Simulation summary

Crystal  Space group  Functional  Remark  Harmonic average of the effective mass of holes over crystal directions [m0]
K2CaPbO4  P2/m  EV93  -  1.790
Mg2SnTe3 (magnesium tin telluride)  No. 71  DFT (r2SCAN)  doubtful  0.210
TlMgAlCl6 (thallium magnesium aluminum chloride)  No. 149  DFT (PBEsol)  doubtful  0.713
CaAl2As2 (calcium aluminum arsenide)  No. 166  DFT (r2SCAN)  -  0.196
Hf4ZrS5Se5  No. 156  r2SCAN+D3(BJ)  -  0.285
K2ScTlI6  R3  DFT (r2SCAN)  -  1.251
ordered Cs0.5Rb0.5I  No. 123  DFT (LDA)  doubtful  0.746
ZnCdAl2Cl8 (zinc cadmium aluminum chloride)  No. 1  rVV10  doubtful  2.659